An O atom (bonded to 1 In and 2 Ga; 3.61 Å from the defect) at an O vacancy holding one H (charge +1; as H on metal; the missing O was bonded to 2 In and 1 Zn; nearest metals In at 2.0 Å, In at 2.1 Å, Zn at 2.2 Å, Zn at 3.1 Å and Ga at 3.2 Å) in low-density a-InGaZnO4 (ρ = 5.24 g/cm³) was studied in LAK on r2SCAN geometries (remark: such values missed their lab check; a learned potential made the glass), where its ¹⁷O QCC (C_Q) equals 3.31 MHz.